clean Ru(0001), reaction Hf(NMe2)4 → C8H23HfN4* + H* (by C-H scission; Hf(NMe2)4 = tetrakis(dimethylamido)hafnium) at a full inhibitor layer of pivalic acid (bound by tBuCOOH → C5H9O2* + ½ H2; 3.8 per nm²), A = 1.57 nm², P = 10 Pa by transition-state theory on rev-vdW-DF2//r2SCAN+rVV10 (remark: not checked against measurements; with estimated vibrations) -> Arrhenius activation energy of the reaction from the adsorbed state at 250 °C 1.48 eV, base-10 logarithm of the unimolecular rate constant from the adsorbed state in s⁻¹ at 250 °C -5.6, log10 of the reverse rate constant in s⁻¹ at 250 °C 7.4, log10 of the fraction of impinging molecules that react at 250 °C -20.3
clean W(110), reaction Mo(PhEt)2 → C16H19Mo* + H* (by C-H scission; Mo(PhEt)2 = bis(ethylbenzene)molybdenum), A = 1.13 nm², P = 10 Pa by transition-state theory on r2SCAN+rVV10 (remark: this method missed its lab check on sticking probabilities; a lower, reacted state exists; crowded by its periodic images; the adsorbed molecule has a nearly broken bond) -> Arrhenius activation energy of the reaction from the adsorbed state at 250 °C 0.59 eV, log10 of the prefactor of the reaction from the adsorbed state in s⁻¹ at 250 °C 11.2, base-10 logarithm of the unimolecular rate constant from the adsorbed state in s⁻¹ at 250 °C 5.5
a-Al2O3 (7.2 OH/nm²), reaction [C6H13S]* + Mo(CO)6 → [C6H13S]Mo(CO)5* + CO at a full inhibitor layer of hexanethiol (bound by HexSH + OH* → C6H13S* + H2O; 4.5 per nm²), less one molecule per cell,, A = 1.11 nm², P = 10 Pa by transition-state theory on ωB97M-V//r2SCAN+rVV10 (remark: not checked against measurements; one patch of a glass that a learned potential made; the slab has a lower form; with estimated vibrations) -> Arrhenius activation energy of the reaction from the adsorbed state at 250 °C 2.27 eV, base-10 logarithm of the unimolecular rate constant from the adsorbed state in s⁻¹ at 250 °C -9.6, log10 of the reverse rate constant in s⁻¹ at 250 °C 2.7, log10 of the fraction of impinging molecules that react at 250 °C -21.5
amorphous SiO2 with 4.1 OH per nm², reaction O-H* + SiH3(NiPr2) → O-SiH3* + HNiPr2 (SiH3(NiPr2) = (diisopropylamino)silane), 1.45 nm² cell, gas at 10 Pa by transition-state theory on r2SCAN+rVV10 (remark: this method missed its lab check on sticking probabilities; one patch of a glass that a learned potential made; the reference surface relaxed to a lower form; the slab has a lower form) -> Arrhenius activation energy of the reaction from the adsorbed state at 250 °C 0.31 eV, log10 of the prefactor of the reaction from the adsorbed state in s⁻¹ at 250 °C 12.5, base-10 logarithm of the unimolecular rate constant from the adsorbed state in s⁻¹ at 250 °C 9.5, log10 of the reverse rate constant in s⁻¹ at 250 °C 8.6, log10 of the fraction of impinging molecules that react at 250 °C -0.4
a-HfO2 (6.7 OH/nm²), reaction C2H5O* + H2O → EtOH + OH* at a full inhibitor layer of ethanol (bound by EtOH + OH* → C2H5O* + H2O; 5.9 per nm²), A = 1.19 nm², P = 10 Pa by transition-state theory on ωB97M-V//r2SCAN+rVV10 (remark: r2SCAN+rVV10 missed its lab check on layers' densities and losses; one patch of a glass that a learned potential made; the reference surface relaxed to a lower form) -> Arrhenius activation energy of the reaction from the adsorbed state at 250 °C 0.72 eV, base-10 logarithm of the unimolecular rate constant from the adsorbed state in s⁻¹ at 250 °C 6.0, log10 of the reverse rate constant in s⁻¹ at 250 °C 11.2, Ea,des of the gaseous product at 250 °C (Arrhenius) 0.64 eV, decadic logarithm of the rate constant for release of the gaseous product from the surface in s⁻¹ at 250 °C 11.3, log10 of the fraction of impinging molecules that react at 250 °C -1.0
amorphous Si2N2O functionalized with NH2 at 1.7/nm², OH at 3.4/nm² and NH at 3.4/nm², reaction O-H* + MoOCl4 → O-MoOCl3* + HCl, A = 1.18 nm², P = 10 Pa by transition-state theory on HSE06-D3(BJ)//r2SCAN+rVV10 (remark: r2SCAN+rVV10 missed its lab check on sticking probabilities; its edge-sharing tetrahedra may be unusually reactive; one patch of a glass that a learned potential made; the slab has a lower form) -> Arrhenius activation energy of the reaction from the adsorbed state at 250 °C 0.40 eV, base-10 logarithm of the unimolecular rate constant from the adsorbed state in s⁻¹ at 250 °C 7.8, log10 of the fraction of impinging molecules that react at 250 °C 0.0
amorphous Si3N4 surface with 4.3 NH2 nm⁻² and 4.3 NH nm⁻², reaction Ru(dmbd)(CO)3 → Ru(dmbd)(CO)2* + CO (Ru(dmbd)(CO)3 = tricarbonyl(2,3-dimethylbutadiene)ruthenium), A = 1.16 nm², P = 10 Pa by transition-state theory on rev-vdW-DF2//r2SCAN+rVV10 (remark: this method missed its lab check on sticking probabilities; its edge-sharing tetrahedra may be unusually reactive; one patch of a glass that a learned potential made; the slab has a lower form) -> Arrhenius activation energy of the reaction from the adsorbed state at 250 °C 1.68 eV, base-10 logarithm of the unimolecular rate constant from the adsorbed state in s⁻¹ at 250 °C -2.5, log10 of the reverse rate constant in s⁻¹ at 250 °C 4.6, log10 of the fraction of impinging molecules that react at 250 °C -15.0
a-Ta2O5 (4.7 OH/nm²), reaction Ru(tmm)(CO)3 → Ru(tmm)(CO)2* + CO (Ru(tmm)(CO)3 = tricarbonyl(trimethylenemethane)ruthenium) at a full inhibitor layer of (dimethylamino)trimethylsilane (bound by SiMe3(NMe2) + H* → SiC3H9* + C2H7N; 3.9 per nm²), A = 1.27 nm², P = 10 Pa by transition-state theory on rev-vdW-DF2//r2SCAN+rVV10 (remark: not checked against measurements; from a constrained structure, not a true saddle; one patch of a glass that a learned potential made; the slab has a lower form; with estimated vibrations) -> Arrhenius activation energy of the reaction from the adsorbed state at 250 °C 6.22 eV, base-10 logarithm of the unimolecular rate constant from the adsorbed state in s⁻¹ at 250 °C -47.1, log10 of the fraction of impinging molecules that react at 250 °C -61.1
bare Si(100), with buckled dimers (p(2×2)), reaction SiCl4 → SiCl3* + Cl*, 1.18 nm² cell, gas at 10 Pa by transition-state theory on r2SCAN+rVV10 (remark: this method missed its lab check on sticking probabilities; a lower path may exist; the path was followed in a higher electronic state; with estimated vibrations) -> Arrhenius activation energy of the reaction from the adsorbed state at 250 °C 0.39 eV, log10 of the prefactor of the reaction from the adsorbed state in s⁻¹ at 250 °C 12.6, base-10 logarithm of the unimolecular rate constant from the adsorbed state in s⁻¹ at 250 °C 8.8, log10 of the reverse rate constant in s⁻¹ at 250 °C -10.1, log10 of the fraction of impinging molecules that react at 250 °C -3.8
clean Cu(100), reaction HfCl4 → HfCl3* + Cl* at a full inhibitor layer of aniline (bound by aniline → C6H6N* + ½ H2; 3.9 per nm²), less one molecule per cell,, A = 1.01 nm², P = 10 Pa by transition-state theory on optB88-vdW//r2SCAN+rVV10 (remark: not checked against measurements; with estimated vibrations) -> Arrhenius activation energy of the reaction from the adsorbed state at 250 °C 0.70 eV, base-10 logarithm of the unimolecular rate constant from the adsorbed state in s⁻¹ at 250 °C 6.3, log10 of the reverse rate constant in s⁻¹ at 250 °C 11.8, log₁₀ of the forward reaction rate per surface site (s⁻¹) at 250 °C, back reaction ignored 4.1
bare (100) face of TiN, reaction acetone → C3H5O* + H* (by C-H scission, on the surface's metal atoms), A = 1.16 nm², P = 10 Pa by transition-state theory on r2SCAN+rVV10 (remark: this method missed its lab check on sticking probabilities) -> Arrhenius activation energy of the reaction from the adsorbed state at 250 °C 1.03 eV, log10 of the prefactor of the reaction from the adsorbed state in s⁻¹ at 250 °C 14.2, base-10 logarithm of the unimolecular rate constant from the adsorbed state in s⁻¹ at 250 °C 4.3, log10 of the reverse rate constant in s⁻¹ at 250 °C 3.3, log10 of the fraction of impinging molecules that react at 250 °C -2.3
hydroxylated h-La2O3(0001) with 10.0 OH nm⁻², reaction O-H* + SiMe3(NMe2) → O-SiMe3* + HNMe2 (SiMe3(NMe2) = (dimethylamino)trimethylsilane), A = 1.20 nm², P = 10 Pa by transition-state theory on rev-vdW-DF2//r2SCAN+rVV10 (remark: this method missed its lab check on sticking probabilities; the slab has a lower form; the surface has many forms, and lower ones may exist) -> Arrhenius activation energy of the reaction from the adsorbed state at 250 °C 1.01 eV, base-10 logarithm of the unimolecular rate constant from the adsorbed state in s⁻¹ at 250 °C 0.9, log10 of the reverse rate constant in s⁻¹ at 250 °C -8.3, log10 of the fraction of impinging molecules that react at 250 °C -11.7
bare Mo(110), reaction MoCl5 → MoCl4* + Cl* at a full inhibitor layer of acetone (bound by acetone → C3H5O* + ½ H2; 4.6 per nm²), less one molecule per cell,, 1.54 nm² cell, gas at 10 Pa by transition-state theory on rev-vdW-DF2//r2SCAN+rVV10 (remark: not checked against measurements; from a constrained structure, not a true saddle; other bonds change too; the inhibitors move aside, over an unknown barrier; with estimated vibrations) -> Arrhenius activation energy of the reaction from the adsorbed state at 400 °C 1.13 eV, base-10 logarithm of the unimolecular rate constant from the adsorbed state in s⁻¹ at 400 °C 4.7, log10 of the reverse rate constant in s⁻¹ at 400 °C 8.7, log₁₀ of the forward reaction rate per surface site (s⁻¹) at 400 °C, back reaction ignored 4.0